Simulation summary

Task: estimate the HSE06 result for B on Ge's site in alpha-quartz GeO2 in P3121 (remark: not checked against measurements).
Answer: classical barrier for electron capture by multiphonon emission at a center of charge 0 0.19 eV and peak emission energy E_em for electron capture at charge 0 (if radiative) 1.31 eV